Simulation summary

P21/c monoclinic phase of HfO$_{2}$ with Si dopants occupying 6.25% of cation sites, in-plane cell vectors of the polar phase's (001) plane scaled by -2% biaxial strain, own orientation of lowest energy, one special quasi-random Hf$_{30}$Si$_{2}$O$_{64}$ cell by r²SCAN+rVV10 => mean Born effective charge of Si 4.38 e, mean Born effective charge of Hf 5.11 e, mean Born effective charge of O -2.53 e
P21/c monoclinic phase of Hf$_{0.5}$Zr$_{0.5}$O$_{2}$ with Si dopants occupying 6.25% of cation sites, in-plane cell vectors of the polar phase's (001) plane scaled by +3% biaxial strain, own orientation of lowest energy, one special quasi-random Hf$_{15}$Zr$_{15}$Si$_{2}$O$_{64}$ cell by r²SCAN+rVV10 => mean Born effective charge of Si 3.85 e, mean Born effective charge of Hf 5.14 e, mean Born effective charge of Zr 5.20 e, mean Born effective charge of O -2.54 e
P21/c monoclinic phase of ZrO$_{2}$ with Si dopants occupying 6.25% of cation sites, in-plane cell vectors of the polar phase's (111) plane scaled by -2% biaxial strain, own orientation of lowest energy, one special quasi-random Zr$_{30}$Si$_{2}$O$_{64}$ cell by r²SCAN+rVV10 (remark: the monoclinic phase is strongly distorted) => mean Born effective charge of Si 3.92 e, mean Born effective charge of Zr 5.31 e, mean Born effective charge of O -2.61 e